DFT-HSE06 gives ordered K₁.₂₅Li₀.₇₅O in P4̄3m a density ρ of 2.205 g/cm3, a mean NN distance of 2.549 angstrom, an a-axis lattice constant of 5.954 angstrom, a mean separation ⟨d⟩ between lithium and its 4 closest neighbors of 2.550 angstrom and a mean separation ⟨d⟩ between potassium and its 4 closest neighbors of 2.597 angstrom.